Calculated properties

compound  symmetry  system  theory  remark  result
(2×2)-O/Ru(0001) (0.25 ML, hcp hollow)  -  N atom (bonded to 2 N, and to 2 Ru of the surface) of intact adsorbed benzotriazole, coverage 0.99 per nm²  r2SCAN ΔSCF on r2SCAN+rVV10 geometries  not checked against measurements  core-level N 1s binding-energy shift (relative to N bonded to 2 N in gaseous benzotriazole, after adding the adsorbate-free surface's work function) -0.54 eV; initial-state part of the N 1s shift (relative to N bonded to 2 N in gaseous benzotriazole, after adding the adsorbate-free surface's work function) 2.81 eV; final-state (screening) part of the N 1s shift (relative to N bonded to 2 N in gaseous benzotriazole, after adding the adsorbate-free surface's work function) -3.35 eV
SiO₂ (amorphous, 4.1 surface OH per nm²)  -  N atom (in C3H10N, which has no bond to the surface; bonded to H and 3 C; donating an H bond to O) of reacted NMe3 (turned into C3H10N (with H from the slab, with no bond to the surface)), coverage 0.69 per nm²  PBEsol ΔSCF on r2SCAN+rVV10 geometries  not checked against measurements; one small patch, and a learned potential made the glass; the surface is metastable, as it has a lower form; other products may be lower  core-level N 1s binding-energy shift (relative to N bonded to 3 C in gaseous NMe3) 2.57 eV
α-Al2O3  R-3c  N on O's site next to N on O's site, charge 0, atom: N with 1 N at 1.72 Å and 3 Al at 1.82 to 1.96 Å, part of the defect  PBEsol ΔSCF on r2SCAN geometries  such values missed their lab check  ΔEB(N 1s) relative to N_O (q = -1) 2.65 eV
Si₂N₂O  Cmc2₁, #36  F_{O}, charge -1, atom: N with 3 Si at 1.70 to 1.94 Å, 2.6 Å from the defect  PBEsol ΔSCF on r2SCAN geometries  such values missed their lab check  N 1s core-level binding energy shift from the defect-free crystal -1.34 eV
uncovered (111) face of CoSi₂ with a terminal silicon–cobalt–silicon trilayer  -  N atom (bonded to 2 C and Ta, and to Si of the surface) of intact adsorbed Ta(NMe2)5, coverage 0.91 per nm²  r2SCAN ΔSCF on r2SCAN+rVV10 geometries  not checked against measurements; at best metastable, as a reacted form is lower  core-level N 1s binding-energy shift (relative to N bonded to 2 C and Ta in gaseous Ta(NMe2)5, 1.45, 1.45 and 2.04 Å from its heavy neighbours, after adding the adsorbate-free surface's work function) 1.45 eV; initial-state part of the N 1s shift (relative to N bonded to 2 C and Ta in gaseous Ta(NMe2)5, 1.45, 1.45 and 2.04 Å from its heavy neighbours, after adding the adsorbate-free surface's work function) 3.42 eV; final-state (screening) part of the N 1s shift (relative to N bonded to 2 C and Ta in gaseous Ta(NMe2)5, 1.45, 1.45 and 2.04 Å from its heavy neighbours, after adding the adsorbate-free surface's work function) -1.97 eV
Si₃N₄ layer on the (1-100) surface of GaN  -  mean line of the regular N atoms inside the amorphous Si3N4 in a stack  r2SCAN ΔSCF on HSE06 geometries  one small model of the interface; includes this model's interface dipole  N 1s XPS peak shift toward higher binding energy from the average position inside the GaN -0.28 eV
GaN  -  As_{N}–Gaᵢ pair, charge +3, atom: N with 5 Ga at 1.98 to 2.11 Å, 2.0 Å from the defect  HSE06 ΔSCF on r2SCAN geometries  such values missed their lab check  N 1s core-level binding energy shift from the defect-free crystal 1.82 eV
wurtzite AlN  P63mc  Si on Al's site next to interstitial N, charge 0, atom: N with 1 N at 1.47 Å, 1 Si at 1.65 Å and 3 Al at 2.02 to 2.15 Å, part of the defect  HSE06 ΔSCF on r2SCAN geometries  such values missed their lab check  N 1s core-level binding energy shift from the defect-free crystal 0.64 eV
hydroxylated m-HfO₂(-111) with terminal and bridging OH coverages of 2.3 and 2.3 nm⁻²  -  N atom (in C6H17HfN2; bonded to 2 C and Hf, and to Hf of the surface) of the adsorbed product of the step O-Hf(NEtMe)3* → O-HfH(NEtMe)2* + MeN=CHMe (earlier: Hf(NEtMe)4 binds at O-H and loses NEtMe as HNEtMe), coverage 0.76 per nm²  PBEsol ΔSCF on r2SCAN+rVV10 geometries  not checked against measurements; the product may have lower forms  N 1s core-level shift relative to N bonded to 2 C and one Hf in gas-phase Hf(NEtMe)4 0.17 eV
beta-Si₃N₄  -  Mg_{Si}–Hᵢ pair, charge -1, atom: N with 1 H at 1.05 Å, 2 Si at 1.74 Å and 1 Mg at 2.03 Å, 1.0 Å from the defect  r2SCAN ΔSCF  such values missed their lab check  N 1s BE shift referenced to the same crystallographic site in the pristine host 0.14 eV; N 1s XPS chemical shift vs. the mean of all nitrogen sites in the defect-free crystal -0.17 eV; N 1s initial-state CLS vs. the equivalent site in defect-free bulk -0.12 eV; final-state contribution to the N 1s core-level shift relative to the same site in the perfect crystal 0.26 eV
(2×1)-reconstructed Si(100) surface with each dimer atom capped by one H  -  N atom (in C6H18N3Sn; bonded to 2 C and Sn; one of 3 alike) of the adsorbed product of the step Si-H* + Sn(NMe2)4 → Si-Sn(NMe2)3* + HNMe2, coverage 0.85 per nm²  HSE06 ΔSCF on r2SCAN+rVV10 geometries  not checked against measurements; the product may have lower forms  N 1s core-level shift (CLS) referenced to N with 2 C and one Sn as bonded neighbors in the isolated Sn(NMe2)4 molecule -1.35 eV
uncovered (111) face of copper  -  N atom (in N2; bonded to N, and to Cu of the surface) of reacted N2O (split into N2 (on Cu) and O (on Cu)), coverage 1.14 per nm²  RPBE ΔSCF on r2SCAN+rVV10 geometries  not checked against measurements; other products may be lower  core-level N 1s binding-energy shift (relative to N bonded to N and O in gaseous N2O, after adding the adsorbate-free surface's work function) -7.16 eV
c-BN  -  Ti_{B}, charge +1, atom: N with 4 B at 1.57 Å, 3.0 Å from the defect  PBEsol ΔSCF on r2SCAN geometries  such values missed their lab check  N 1s core-level binding energy shift from the defect-free crystal 0.68 eV
bare amorphous InGaZnO4  -  N atom (bonded to 2 C and Hf, and to Ga of the surface) of intact adsorbed Hf(NMe2)4, coverage 0.86 per nm²  HSE06 ΔSCF on r2SCAN+rVV10 geometries  not checked against measurements; one small patch, and a learned potential made the glass; partly dissociated, with a bond stretched by over 18%  N 1s CLS vs. the N site with one Hf and 2 C as bonded neighbours in gas-phase TDMAHf 1.19 eV
SiO₂ on polar-face GaN  -  N atom (bonded to 4 Ga at 1.94 to 2.05 Å; 2.0 Å from the defect's centre; 1.2 Å into the GaN from the interface at the Ga face (0001) of GaN) at a Ga dangling bond (backed by three N) (charge 0; spin moment 1 μB; 0.6 Å into the GaN from the interface at the Ga face (0001) of GaN) in a stack  PBEsol ΔSCF on HSE06 geometries  atoms' shifts narrowly missed their lab check; one small model of the interface; the mean of any spin-split line  N 1s core-level shift relative to the same atom in the defect-free structure -0.04 eV
Si₃N₄ on polar-face Al₀.₂₅Ga₀.₇₅N  -  N atom (bonded to 3 Si at 1.71 to 1.84 Å; 5.7 Å into the amorphous Si3N4 from the interface at the metal face (0001) of Al0.25Ga0.75N) in a stack  r2SCAN ΔSCF on HSE06 geometries  atoms' shifts narrowly missed their lab check; one small model of the interface; includes this model's interface dipole  N 1s XPS peak shift toward higher binding energy from the average position inside the Al₀.₂₅Ga₀.₇₅N 0.24 eV